We ran rev-vdW-DF2 with spin-orbit coupling on a 3-layer stack of WS2 in AbA BcB CaC stacking (sites lettered from the bottom, anions in capitals) (remark: not checked against measurements) and found that its mean electrostatic potential at layer 2's atoms minus layer 1's (from the bottom) is -51.9 mV and its mean electrostatic potential at layer 3's atoms minus layer 2's (from the bottom) is -68.4 mV.